Simulation summary

1. α-cristobalite SiO2(101) with 4.9 single silanols per nm², gain peak (mostly the O-H stretch of weakly hydrogen-bonded OH bonded to Si) in the infrared difference spectrum (after less before, reacting groups only, field normal to the surface, 20 cm-1 line width) of the step O-H* + HfCl4 → O-HfCl3* + HCl, 1.6 nm² cell: r²SCAN+rVV10 (remark: not checked against measurements; the product may have lower forms) increase in I_IR per cell, reported as one line of the same peak amplitude 70 km/mol
2. bare α-Al2O3(0001), N atom (bonded to 2 C and Ta; one of 3 alike) of intact adsorbed Ta(NMe2)5, coverage 0.73 per nm²: PBEsol ΔSCF on r²SCAN+rVV10 geometries (remark: its lab check passed, but had no case like this; partly dissociated, with a bond stretched by over 18%; at best metastable, as a reacted form is lower) BE(N 1s) relative to E_vac of the surface prior to adsorption (single-line experimental calibration) 403.87 eV
3. amorphous InGaZnO4 (cooled at 3 K/ps), O atom (bonded to 2 In and 1 Zn; 3.20 Å from the defect) at interstitial H (charge +1; as a hydroxyl; nearest metals Ga at 2.3 Å, Ga at 2.6 Å, In at 2.8 Å, Zn at 2.9 Å and In at 3.0 Å): r²SCAN (remark: such values missed their lab check; a learned potential made the glass; includes a lasting rearrangement of the glass) C_Q (e²qQ/h) of ¹⁷O 5.19 MHz, EFG asymmetry parameter η 0.22
4. Si(100)-(2×1) with Br-saturated dimers (1 Br on each dimer Si), one impact of a neutral 50 eV Ar atom, incident at 30° from the normal, on a line that passes 1.79 Å from Br 2.1 Å above the top and 1.40 Å from Si at the top, slab at 0 K: r²SCAN molecular dynamics (remark: not checked against measurements; one trajectory, not a mean) number of bonds of the slab remaining broken among retained atoms, after relaxation 0.00
5. BH₃* → BH₂* + H* on Ru(0001) already carrying 23.6 × 10¹⁴ B adatoms/cm², cell cross-section 1.02 nm^2: harmonic transition-state theory on rev-vdW-DF2 (remark: this method missed its lab check on clean surfaces' barriers; the layer has a lower arrangement that the search missed; the saddle has no imaginary mode on a rigid slab; counts from the reactant's rearranged layer; the top may be too high, as its layer is in a higher form than the reactant's; the search may have missed a lower arrangement of the layer) common logarithm of the reaction probability per molecule striking the surface from the gas at 300 °C 0.0
6. clean m-HfO₂(001), N atom (bonded to 2 C and Si) of intact adsorbed SiMe2(NMe2)2, adsorbed at a surface density of 0.95 × 10¹⁴ per cm²: PBEsol ΔSCF on r²SCAN+rVV10 geometries (remark: not checked against measurements; the surface is metastable, as it has a lower form; a bond of the surface opens) nitrogen 1s core-level shift (CLS) vs. the N atom with 2 C and one Si as nearest neighbours in the free SiMe2(NMe2)2 molecule 0.42 eV
7. β-Si₃N₄(0001) with 6.0 NH₂/nm² and 6.0 NH/nm², band of the bend of CH bonded to two C and Ru (the 4th highest in wavenumber of 4 such; 5 modes per cell) at the reacting site after the step N-H* + RuCp2 → N-Ru(C5H5)* + CpH, supercell cross-section 1.5 nm²: HSE06-D3(BJ) (remark: not checked against measurements; the product may have lower forms) surface-normal component of the infrared intensity per cell 46 km/mol
8. wurtzite AlN in P63mc, Sb on N's site, net spin 1 μB at charge +5 and 0 μB at charge +4, in a metastable form at charge +4: r²SCAN (remark: one charge is never the lowest (negative U); the spin is unsure; an unsure charge correction; such energies were too low in their lab check) vertical photoluminescence energy for electron capture at charge +5 3.47 eV, vertical photoionisation energy for hole release from charge state +5 1.43 eV